First-principles data

crystal; space group; functional; remark; AuAg₂–CuAg₂ mixing energy (Immm endmembers as reference) [meV per atom]
Ag₈Au₃Cu; C2/m, monoclinic; MACE-MPA-0 (machine-learned potential); doubtful: the cell and its end members may not have kept one structure; 6.005